Calculations on Al(EtCp) adsorbed on Al-terminated Ni2Al3(10-11) with r2SCAN+rVV10//rev-vdW-DF2 (remark: the same calculation in rev-vdW-DF2 missed its lab check) yield an E_ads (negative if bound) of -2.13 eV and a formation energy referenced to solid Al and gas-phase CH4 and H2 of 6.92 eV.
With RPBE//rev-vdW-DF2, we obtain for AlH2(Me-amd)* on Al–Ru-terminated RuAl(110) (Me-amd: N,N'-dimethylacetamidinate) (remark: the same calculation in rev-vdW-DF2 missed its lab check) an E_ads (negative if bound) of -3.06 eV and a formation energy relative to Al(s), CH4(g), NH3(g) and H2(g) of 1.92 eV.
Calculations on AlHBr2 at Al-terminated ZrAl3(110) (D0₂₃ phase) with optB88-vdW//rev-vdW-DF2 (remark: the same calculation in rev-vdW-DF2 missed its lab check) yield an E_ads (negative if bound) of -2.28 eV and a formation energy referenced to solid Al and gas-phase HBr and H2 of -4.16 eV.
Calculations on CoCp(CO)2 adsorbed on Si-terminated CoSi2(111) precovered with 2.7 N(CH3)2 per nm² (supercell area of 1.49 nm²) with optB88-vdW//rev-vdW-DF2 (remark: the same calculation in rev-vdW-DF2 missed its lab check on clean surfaces) yield an E_ads (negative if bound) of -1.32 eV and an adsorption energy difference from the bare surface (positive if weaker) of 0.00 eV.
Calculations on CoCp2 adsorbed on fluorinated rutile SnO2(110), with 4.7 terminal F and 4.7 bridging F per nm² (coverage 0.78 × 10¹⁴ cm⁻², molecular state) with r2SCAN+rVV10 (remark: not checked against measurements; a self-trapped state could be lower; the gap nearly closes, so it's sensitive to the cell and method; depends on the slab's thickness) yield an adsorption energy E_ads (negative = exothermic) of -3.19 eV.
Calculations on HCHO* on Si/Ti-terminated Ti5Si3(0001) with r2SCAN+rVV10//rev-vdW-DF2 (remark: the same calculation in rev-vdW-DF2 missed its lab check; run without spin, with rev-vdW-DF2's change with spin added; the program warned about an electronic state) yield an E_ads (negative if bound) of -3.40 eV and a formation energy relative to CH4(g), H2O(g) and H2(g) of -0.79 eV.
With RPBE-D3//r2SCAN+rVV10, we obtain for acetylacetone (enol) adsorbed on GaN(10-10), with one F on each top Ga and one H on each top N (coverage 1.01 × 10¹⁴ cm⁻², molecular state) (remark: not checked against measurements) an adsorption energy E_ads (negative = exothermic) of -0.69 eV.
Calculations on NH2 on Pt(111) bearing a (2×2) quarter layer of O at fcc sites (coverage 0.94 × 10¹⁴ cm⁻², molecular state) with vdW-DF2 (remark: not checked against measurements) yield an adsorption energy E_ads (negative = exothermic) of -2.03 eV.
Calculations on OH adsorbed on Cu(100) with 0.5 ML Cl in fourfold hollow sites, c(2×2) (coverage 0.99 × 10¹⁴ cm⁻², molecular state) with vdW-DF2 (remark: not checked against measurements) yield an adsorption energy E_ads (negative = exothermic) of -2.33 eV.
Calculations on Zn(C2H5)2 on Zn-precovered Rh(111) (15.9 Zn/nm²) (supercell area of 1.01 nm²) with rev-vdW-DF2 (remark: this method missed its lab check on clean surfaces) yield an E_ads (negative if bound) of -0.46 eV.
With r2SCAN+rVV10//rev-vdW-DF2, we obtain for CoCl2_ad on the mixed Co–Si termination of CoSi(100) already covered by Si adatoms at an areal density of 13.7 nm⁻² (supercell area of 1.17 nm²) (remark: the same calculation in rev-vdW-DF2 missed its lab check on clean surfaces; it may split as it lands; the slab's lower magnetic state isn't used) an E_ads (negative if bound) of -3.19 eV and an adsorption energy difference from the bare surface (positive if weaker) of 0.25 eV.
Calculations on pyridine adsorbed on β-Si3N4(10-10) with 4.5 NH2 and 4.5 NH per nm² (coverage 0.76 × 10¹⁴ cm⁻², molecular state) with RPBE-D3//r2SCAN+rVV10 (remark: not checked against measurements) yield an adsorption energy E_ads (negative = exothermic) of -0.65 eV.
With r2SCAN+rVV10//rev-vdW-DF2, we obtain for AlH2(dmap) adsorbed on Al/Cu-terminated θ-CuAl2(101) (dmap: 1-dimethylamino-2-propoxide) (remark: the same calculation in rev-vdW-DF2 missed its lab check; a bond is so stretched that an adsorbate may be little more than its pieces) an E_ads (negative if bound) of -2.23 eV and a formation energy (reference states: Al(s), CH4(g), H2O(g), NH3(g), H2(g)) of 2.06 eV.
Calculations on MoCl5 on NH-precovered Mo(321) (10.8 NH/nm²) (supercell area of 1.11 nm²) with optB88-vdW//rev-vdW-DF2 (remark: the same calculation in rev-vdW-DF2 missed its lab check on clean surfaces; the layer rearranges into a higher form than its reference, and a lower one may exist) yield an E_ads (negative if bound) of -3.61 eV.
With rev-vdW-DF2//r2SCAN+rVV10, we obtain for adsorption of ClF3 on bare hexagonal La2O3(0001) (coverage 0.83 × 10¹⁴ cm⁻², molecular state) (remark: not checked against measurements; at best metastable, as a reacted form is lower in r2SCAN+rVV10) an adsorption energy E_ads (negative = exothermic) of -1.89 eV.
Calculations on SiH2I2 adsorbed on Si-terminated MnP-type RhSi(011) (axes b < a < c) precovered with 4.4 PF3 per nm² (supercell area of 1.58 nm²) with optB88-vdW//rev-vdW-DF2 (remark: the same calculation in rev-vdW-DF2 missed its lab check on clean surfaces) yield an E_ads (negative if bound) of -0.53 eV.
Calculations on atomic Cl adsorbed on Al/Cu-terminated η2-CuAl(001) (axes b < c < a) with rev-vdW-DF2 (remark: this method missed its lab check) yield an E_ads (negative if bound) of -4.06 eV and a formation energy (reference species: HCl(g), H2(g)) of -1.78 eV.
Calculations on adsorbed XeF2 on bare Pd(111) (coverage 0.95 × 10¹⁴ cm⁻², molecular state) with vdW-DF2 (remark: the same calculation in r2SCAN+rVV10 missed its lab check; at best metastable, as a reacted form is lower in r2SCAN+rVV10) yield an adsorption energy E_ads (negative = exothermic) of -0.60 eV.
With HSE06-D3//r2SCAN+rVV10, we obtain for ZrCl4* on rutile GeO2(110) fluorinated with 5.6 on-top and 5.6 bridging F per nm² (coverage 0.93 × 10¹⁴ cm⁻², molecular state) (remark: not checked against measurements; depends on the slab's thickness) an adsorption energy E_ads (negative = exothermic) of -0.67 eV.
Calculations on AsH3 adsorbed on hydroxylated β-Ga2O3(010) with 5.8 terminal OH and 5.8 bridging OH per nm² (coverage 0.73 × 10¹⁴ cm⁻², molecular state) with HSE06-D3//r2SCAN+rVV10 (remark: not checked against measurements) yield an adsorption energy E_ads (negative = exothermic) of -0.48 eV.
Calculations on SiHCl3 adsorbed on Ru/Si-terminated CsCl-type RuSi(110) precovered with 7.2 Cl per nm² (supercell area of 0.97 nm²) with optB88-vdW//rev-vdW-DF2 (remark: the same calculation in rev-vdW-DF2 missed its lab check on clean surfaces) yield an E_ads (negative if bound) of -0.52 eV.
With vdW-DF2, we obtain for NH2 adsorbed on bare TiC(100) (coverage 0.82 per nm², intact) (remark: the same calculation in r2SCAN+rVV10 missed its lab check) an adsorption energy E_ads (negative = exothermic) of -1.89 eV.
Calculations on WF6 on fluorinated α-Al2O3(1-102), terminal F density 8.2 nm⁻², bridging F density 8.2 nm⁻² (coverage 0.82 × 10¹⁴ cm⁻², molecular state) with r2SCAN+rVV10 (remark: not checked against measurements; the surface is metastable, as it has a lower form; a bond of the surface opens) yield an adsorption energy E_ads (negative = exothermic) of -0.99 eV.
With r2SCAN+rVV10, we obtain for acetylacetone (enol) adsorbed on GaAs(110), with one OH on each top Ga and one H on each top As (coverage 0.74 per nm², intact) (remark: not checked against measurements; the surface is metastable, as it has a lower form) an adsorption energy E_ads (negative = exothermic) of -0.82 eV.